Simulation summary

Within PBEsol on HSE06 geometries, the F-Nb pair (F(i)–Nb(Zr)) in monoclinic ZrO2 (spin-1/2 center with charge -1 and roughly C1 symmetry) is found to have a net spin on all the F atoms of 0.01 electrons, a net spin on all the Nb atoms of 0.66 electrons, a net spin on all the O atoms of 0.22 electrons and a net spin on all the Zr atoms of 0.11 electrons.